Calculated properties

Si (001) (2×1 phase, H-capped elsewhere), band of the rock of CH3 bonded to Si (mixed with the wag of SiH2 bonded to C and Ge; the higher in wavenumber of 2 such; 2 modes per cell) at the reacting site after the step SiH3CH3(g) → SiH2CH3* + H* (at the two atoms of one dimer (bare Ge and bare Ge)), cell area 2.4 nm²
functional: r2SCAN+rVV10
remark: not checked against measurements; this method's intensities are noisy on Si and Ge, and weak ones by twofold or more; the product may have lower forms
infrared intensity (per cell, field normal to the surface): 100 km/mol

α-cristobalite SiO₂(101) with a single-silanol density of 4.9 nm⁻², band of the symmetric C-H stretch of CH3 bonded to C (one mode per cell) at the reacting site after the step O-H* + Si(nPr)(OMe)3 → O-Si(nPr)(OMe)2* + MeOH, cell area 1.6 nm²
functional: rev-vdW-DF2
remark: not checked against measurements; the product may have lower forms
infrared intensity (per cell, field normal to the surface): 1.3 km/mol